Formula	Space group	Method	Reflectivity for light of wavelength 450 nm [%]	Reflectivity for light of wavelength 550 nm [%]	Reflectivity for light of wavelength 633 nm [%]	Reflectivity for light of wavelength 650 nm [%]
Ba₃Au₄Ge₂ (barium gold germanide)	C2/m, #12	r2SCAN	39	56	55	54
La₃Cu₇Si₄ (lanthanum copper silicide)	C2/m, #12	r2SCAN	50	51	50	51
intermetallic Ti₂Al	P6₃/mmc, #194	r2SCAN	54	52	54	53
intermetallic ZrMoAl	Amm2, #38	r2SCAN	56	57	61	61